Formula	Symmetry	System	Method	Remark	Average electron effective mass [m0]
LiLa2FeO6	R-3	-3% biaxial strain in the (11-20) plane	DFT-PBEsol	not the ground state; doubtful	1.03
AlAsCdTe	R3m	-	DFT (LDA)	-	0.06
Br$_{4}$C$_{4}$S$_{3}$	P$\bar{1}$	-1.5% biaxial strain in the (010) plane	r2SCAN+D3(BJ)	doubtful	1.38
O$_{6}$ThTiZr	Cm	-1.6% uniaxial strain along [100]	DFT-PBEsol	doubtful	2.75
CsKCa2Bi2	P4mm	-	DFT (LDA)	-	0.16
Cs5AuO2Te	P4/mmm	+1.5% uniaxial strain along [001], other dimensions held	SCAN+rVV10	-	1.02
ZnBi2Se4	R3m	-	r2SCAN+D3(BJ)	doubtful	0.80
C$_{5}$H$_{8}$N$_{4}$O$_{4}$	Cc	-	MGGAC	-	4.16
C$_{3}$H$_{9}$BrSn	P2$_{1}$/m	-	r2SCAN+D3(BJ)	-	0.57
Li$_{2}$Mn$_{2}$NiO$_{6}$	R3	-	DFT-PBEsol	doubtful	3.84
GeMg$_{2}$S$_{4}$	P$\bar{3}$m1	on the lattice of Mg2SiS4	GLLB-SC	-	0.34
As$_{2}$Cd$_{2}$Sr	P$\bar{3}$m1	-0.8% uniaxial strain along [0001]	DFT-PBEsol	doubtful: the gap is so narrow that the bands may be inverted	0.03
LiNa$_{2}$S$_{4}$Sb	I$\bar{4}$	-	DFT-PBEsol	doubtful	0.90
CaFeH$_{6}$Sr	F$\bar{4}$3m	-	SCAN	-	1.20
Au$_{2}$BiCs$_{4}$P	Amm2	-	r2SCAN+rVV10	-	0.45
barium chromate(VI)	I4$_{1}$/a	at 10 GPa	mTASK	-	3.46
SeSn$_{2}$Te$_{3}$Zn$_{2}$	P3m1	-	r2SCAN+rVV10	-	0.48
Al$_{2}$O$_{5}$Zr	Cmcm	-	SCAN+rVV10	-	1.49
C$_{4}$H$_{11}$NO$_{2}$	P2$_{1}$/c	at 3 GPa	r2SCAN+D4	doubtful	1.20
Ta3NbO6	P-1	-	DFT-r2SCAN	doubtful	2.25
carbon bisulfide	Pbcn	-	PBEsol+D3(BJ)	doubtful	1.70
CdNiC2O6	R-3	-	DFT-r2SCAN	doubtful	6.62
ordered Al$_{0.5}$Ga$_{1.5}$O$_{3}$	R3	-	GLLB-SC	-	0.32
Hg$_{2}$Mg$_{2}$Te$_{5}$Zn	I$\bar{4}$m2	+2% biaxial strain in the (001) plane	vdW-DF-C09	-	0.07
CuS$_{2}$Sc$_{5}$Se$_{6}$	R3m	-	DFT-PBEsol	-	0.62
Br$_{2}$ClHK$_{4}$	P2/m	-	r2SCAN-L	-	0.84
GaIn$_{7}$S$_{4}$Se$_{4}$	P3m1	-0.75% uniaxial strain along [0001]	r2SCAN+D3(BJ)	-	0.18
lithium tetraselenophosphate	Pmn2$_{1}$	-	DFT (LDA)	-	0.64
CdFO$_{2}$Sb	P2$_{1}$/m	+2% uniaxial strain along [010]	r2SCAN+D3(BJ)	-	1.41
zinc-blende Si$_{0.5}$Ge$_{0.5}$	F$\bar{4}$3m	-	WC	-	0.27
C$_{18}$H$_{10}$Cl$_{2}$	P$\bar{1}$	-	HISS	doubtful	3.75
BaBiFSe$_{2}$	P4/nmm	+0.5% uniaxial strain along [110]	AM05	-	0.15